Computed values

[rev-vdW-DF2] TaNbMo₃ in Cm, No. 8, under uniaxial strain of +2% in the [010] direction: average DOS within approximately ±0.2 eV of the Fermi level = 0.553 states/eV per atom, energy relative to the unstrained structure = 6.651 meV/atom, σ (uniaxial, tension positive) = 6.287 GPa
[LDA+U] Sb₂RuCoO₆ in P4mm, No. 99, under 2 GPa: theoretical bandgap = 0.0 eV
[LDA] TaZr5C4Si2 in P-3m1: V/N = 14 Å³/atom
[SevenNet-0+D3(BJ) (machine-learned potential)] HfZrO4 in P-4m2, -2% biaxial strain in the (001) plane (remark: without LO-TO splitting): top zone-centre optical mode = 674 cm-1
[BLYP] GeOHCl in Pmm2, No. 25: theoretical lowest direct bandgap = 1.906 eV
[PBE] Hf3ZrN2 in Amm2: longest Hf bond length in the first coordination shell = 2.251 Å
[TPSS] CaF2-type PtAl₂: frequency of the lowest Γ-point optical mode (negative values denote imaginary frequencies) = 234.1 cm-1
[LDA] WZ GaAs, under uniaxial strain of -1.5% in the [112̄0] direction: theoretical lowest direct bandgap = 0.411 eV [lab value: unstrained GaAs (F-43m): band gap = 1.42 eV (300 K)]
[r²SCAN] CdHgZn₂Se₄ in P3m1, No. 156, P3m1 ordered phase, 10% dissimilar pairs (remark: doubtful: it includes the strain energy of another functional's geometry): total energy with respect to the P3m1 configuration with 20% unlike-atom pairs = 0.657 meV/atom
[PET-MAD-S 1.6+D3(BJ) (machine-learned potential)] wurtzite AlN in P63mc, -0.8% biaxial strain in the (10-10) plane: energy relative to the unstrained structure = 1.674 meV/atom, mean in-plane stress (negative in compression) = -3.311 GPa
[LDA] LaAgPbSb in P4/nmm, No. 129: average DOS within approximately ±0.2 eV of the Fermi level = 0.514 states/eV per atom
[MACE-MPA-0 (machine-learned potential)] Mg₅HgO₆ in Cmmm, No. 65: bulk modulus B_0 = 138 GPa